| compound | system | theory | remark | polarization along the film normal for the mid-film geometry at zero electric field, with respect to the layered hexagonal structure [μC cm⁻²] |
|---|---|---|---|---|
| zero-bias junction of w-ZnO(0001) with Zr-terminated ZrN(111) on both sides | t = 8 cation layers, B1 ZrN strain-matched to the film, single-domain state | r²SCAN+rVV10 | not checked against measurements; an interface reacted; a band edge is near the Fermi level in r2SCAN+rVV10, so carriers may spill into the film | 84.7 |